DFT results

- amorphous Al2SiO5, reaction Al-O + HF → Al-F + H-O of one molecule with one Al-O bond, at one 1.72 Å bond picked for a low transition state, with the attacked Al bonded to 4 O, and the leaving O to 1 Si and 1 Al at an angle of 156° to the bond: r²SCAN+rVV10 (remark: a learned potential made the glass; other bonds change too; the molecule splits at another bond first; the attacked bond doesn't fully break) zero-point correction to the reaction energy (from the free gas and the empty glass) 0.09 eV
- amorphous InGaZnO₄ with an amorphous SiO₂ overlayer (model #2), O vacancy (charge +2; 4.4 Å into the amorphous SiO2 from the interface; nearest its centre are O at 1.7 Å, Si at 2.1 Å and O at 2.7 Å) in a stack: PBEsol on HSE06 geometries (remark: atoms' shifts narrowly missed their lab check; one small model of the interface; not converged with the cell's size) initial-state O 1s binding-energy shift caused by the defect (one atom 3.0 Å from the defect's centre) 1.94 eV, initial-state O 1s binding-energy shift caused by the defect (one atom 3.1 Å from the defect's centre, the lower in value of 2 sorts there) 1.41 eV, initial-state O 1s binding-energy shift caused by the defect (one atom 3.1 Å from the defect's centre, the higher in value of 2 sorts there) 2.14 eV, initial-state O 1s binding-energy shift caused by the defect (one atom 3.2 Å from the defect's centre, the lower in value of 2 sorts there) 0.48 eV, initial-state O 1s binding-energy shift caused by the defect (one atom 3.2 Å from the defect's centre, the higher in value of 2 sorts there) 0.71 eV, initial-state O 1s binding-energy shift caused by the defect (one atom 3.5 Å from the defect's centre) 1.56 eV
- initially bare anatase TiO2(101), after adsorbing 0.9 HF per nm², 1.16 nm² cell: RPBE//r²SCAN+rVV10 shift of the vacuum level from the unmodified surface (against the potential deep in the slab) 0.10 eV
- amorphous Al₂O₃ with 7.2 OH groups/nm², F atom (bonded to Al of the surface) of reacted MoF6 (split into F5MoO (with O from the slab, with no bond to the surface) and F (on Al)), coverage 0.90 per nm²: r²SCAN+rVV10 (remark: one small patch, and a learned potential made the glass; the surface is metastable, as it has a lower form; includes a rearrangement of the slab; other products may be lower) bond length F-Al (to the surface) 1.67 Å, height above the adsorbate-free surface's top heavy atom -0.2 Å
- c-In₂O₃, Sᵢ diffusion, path: the lowest for long-range travel, charge +2: r²SCAN (remark: not checked against measurements) migration barrier 1.45 eV
- ZnTe [F-43m], B on Te's site: HSE distance from the B atom to its nearest neighbour, Zn (charge -1) 2.07 Å, displacement of the B atom from the lattice site (charge -1) 0.23 Å, distance from the B atom to its nearest neighbour, Zn (charge -2) 2.04 Å, displacement of the B atom from the lattice site (charge -2) 0.10 Å, distance from the B atom to its nearest neighbour, Zn (charge -3) 2.01 Å, displacement of the B atom from the lattice site (charge -3) 0.06 Å
- amorphous InGaZnO4, O atom (bonded to 2 In, 1 Ga and 1 Zn; 3.24 Å from the defect) at interstitial H (charge -1; as a hydroxyl; nearest metals Zn at 2.4 Å, Zn at 2.5 Å, In at 2.6 Å, Zn at 3.0 Å and Ga at 3.4 Å): r²SCAN (remark: such values missed their lab check; a learned potential made the glass; metals trap two of the electrons, and in HSE06 such forms are almost never as stable as charge +1; the sign means little, as η is near 1) quadrupole coupling C_Q of ¹⁷O -2.42 MHz, field-gradient asymmetry η 0.98
- SiClF₂/NiSi₂(111) (Si-terminated): rev-vdW-DF2 shortest bond from adsorbate Si to surface Si 2.33 Å, F-Si bond length within the adsorbate 1.60 Å, Si-Cl bond length within the adsorbate 2.06 Å
- borophosphosilicate glass with three B and two P to 14 Si (modelled as Si28B6P4O75), reaction Si-O + NH3 → Si-NH2 + H-O of one molecule with one Si-O bond, at one 1.66 Å bond picked for a low transition state, with the attacked Si bonded to 4 O, and the leaving O to 1 P and 1 Si at an angle of 123° to the bond: transition-state theory on r²SCAN+rVV10 (remark: not checked against measurements; the glass is a bond-switching model; other bonds change too; no tunnelling or back reaction) log10 of the prefactor in s⁻¹ (including the zero-point term, 25 °C) 14.1, log10 of the rate constant in s⁻¹ (once the molecule is beside the bond, 400 °C) 7.5, log10 of the prefactor in s⁻¹ (including the zero-point term, 400 °C) 13.6, log10 of the rate constant in s⁻¹ (once the molecule is beside the bond, 900 °C) 10.1, log10 of the prefactor in s⁻¹ (including the zero-point term, 900 °C) 13.6
- α-quartz SiO₂, complex of a vacant silicon site and silicon-site tin, charge 0, atom: O with 1 Si at 1.58 Å and 1 Sn at 1.91 Å, 1.9 Å from the defect: HSE06 ΔSCF on r²SCAN geometries (remark: such values missed their lab check) core-level O 1s binding-energy shift (relative to the perfect crystal) -1.09 eV
- CHCHCCHCHC(ads) → CHCCHCHC(ads) + CH(ads) on Ni(111): harmonic transition-state theory on optB88-vdW//rev-vdW-DF2 (remark: the same calculation in rev-vdW-DF2 missed its lab check on barriers; the barrier may be too low, as DFT didn't follow the whole path) log10 of the forward rate constant in s⁻¹ (200 °C) 4.9, log10 of the forward rate constant in s⁻¹ (300 °C) 6.4, log10 of the forward rate constant in s⁻¹ (400 °C) 7.5, log10 of the backward rate constant in s⁻¹ (300 °C, per site at unit coverages) 3.9
- In-Ga-Zn oxide (amorphous, 4:2:3 metal atomic ratio), O atom (bonded to 1 In, 1 Ga and 1 Zn; 3.03 Å from the defect) at an O vacancy holding one H (charge -1; as H on metal; the missing O was bonded to 3 In and 1 Zn; nearest metals In at 2.2 Å, In at 2.2 Å, Zn at 2.3 Å, In at 2.3 Å and Ga at 3.2 Å): LAK on r²SCAN geometries (remark: such values missed their lab check; a learned potential made the glass; it may ionize in a larger cell; metals trap two of the electrons, and in HSE06 such forms are almost never as stable as charge +1) quadrupole coupling C_Q of ¹⁷O 4.42 MHz
- rutile TiO2 with 2 Ba for Ti and 2 O vacancies in 8 formula units, lowest arrangement found, stress-free, space group C2: r²SCAN+rVV10 (remark: not checked against measurements; the rutile cell is probably only metastable; the rutile cell is partly reconstructed; functionals give different space groups; the structure is a saddle, not a minimum) mean bond length of Ti 1.876 Å, shortest bond of Ti 1.776 Å, effective coordination number of Ti 4.4, largest displacement of Ti from its ideal site 1.04 Å, mean bond length of Ba 2.680 Å, shortest bond of Ba 2.579 Å
- Co [Fm-3m], free-standing 1 nm thick (111) film, 5 atomic layers: GGA-PBEsol (remark: a lower magnetic state may have been missed) density of states at the Fermi level 1.73 states/(eV atom)
- gaseous RuOBr, name: bromooxoruthenium: binary-encounter-Bethe (BEB) theory on Hartree-Fock orbitals with an ωB97M-V threshold (remark: not checked against measurements; its ionization threshold is unsure; Hartree-Fock's electronic state may differ from DFT's; a ground state's spin is unsure) peak total electron-impact ionization cross section 9.69 Å², electron energy at the peak of the ionization cross section 75 eV
- the reaction CH2C(CH)CH2* → CH2C(C)CH2* + H* on Ru(10-11): r²SCAN+rVV10//rev-vdW-DF2 (remark: not checked against measurements) reaction energy (each species adsorbed separately) -0.65 eV
- gas-phase abstraction Ir(MeCp)(cod) + H → Ir(cyclo[C(CH2)CHCHCHCH])(cod) + H2, cod: 1,5-cyclooctadiene: ωB97M-V//ωB97X-D3(BJ) Eckart tunneling factor at the highest transition state (100 °C) 4.7, Eckart tunneling factor at the highest transition state (200 °C) 2.5, Eckart tunneling factor at the highest transition state (300 °C) 1.9, Eckart tunneling factor at the highest transition state (400 °C) 1.6
- the gas-phase reaction SnH3(iPr) → SnH3 + iPr: CCSD(T)//PBE0-D3(BJ) bond dissociation enthalpy at 298 K 260.4 kJ/mol
- Si(100)-(2×1), with one H on each dimer atom, after adsorbing 5.1 HCl per nm², 1.18 nm² cell: HSE06//r²SCAN+rVV10 (remark: a rebuilt layer, which a real surface needn't reach; r2SCAN+rVV10 missed its lab check on level shifts) highest occupied level of the slab (relative to vacuum) -6.12 eV, lowest unoccupied level of the slab (relative to vacuum) -4.01 eV
- the aqueous cleavage of the Si-O bond of Si(OSiH3)2(CH3)-OSiH3 (a cluster model of a low-k organosilicate) by HCl, 3 further explicit waters, etchant at 1 mol/L, its parts already together, direct path with no adduct: ωB97M-V/SMD//B3LYP-D4 (remark: this method missed its lab check) Gibbs energy barrier at 25 °C (largest rise from the reactants or any minimum reached first) 88.5 kJ/mol, log10 of the Eyring rate per bond in s⁻¹ (25 °C, 1 mol/L of preassociated etchant) -2.7
- adsorbed Ir monomer on Ge(100)-(2×1) with one H at each end of every surface dimer, including any reaction with the surface: r²SCAN+rVV10 (remark: this method missed its lab check; it reacts with the surface, and a lower structure may well be missing) binding energy against the free atom (positive if bound) 5.14 eV
- amorphous In-Ga oxide (In:Ga = 3:1), O atom (bonded to 2 In and 1 Ga; 3.12 Å from the defect) at an O vacancy (charge +2; the missing O was bonded to 3 In; nearest metals In at 2.3 Å, In at 2.5 Å, In at 2.6 Å, In at 2.6 Å and Ga at 3.5 Å): r²SCAN (remark: not checked against measurements; a learned potential made the glass; without the cell's charged background, about 0.2 eV higher per unit of positive charge; with the core hole its sign may differ) initial-state O 1s binding-energy shift (relative to its element's mean in the defect-free film) -0.17 eV, initial-state O 1s binding-energy shift (relative to the same atom without the defect) 0.24 eV
- the gas-phase dissociative ionization e⁻ + Zr(CF3)Cl3 → ZrCl3 + CF3⁺ + 2 e⁻: ωB97M-V//ωB97X-D3(BJ) (remark: not checked against measurements) thermochemical threshold energy at 0 K 11.74 eV
- (111)-oriented TiN with O on every N site of the next growth layer and H attached to one of every three such O atoms, N atom (in F2N; bonded to 2 F, and to Ti of the surface) of reacted NF3 (split into F2N (on Ti) and F (on Ti)), coverage 1.08 per nm²: r²SCAN on r²SCAN+rVV10 geometries (remark: an idealized termination; other products may be lower) Bader charge of N (ground state) 0.17 e, Bader charge of N (with the core hole, counting its charge) -0.05 e, adsorbate's gain of Bader electrons with the core hole (which overstates the charge transfer) 0.97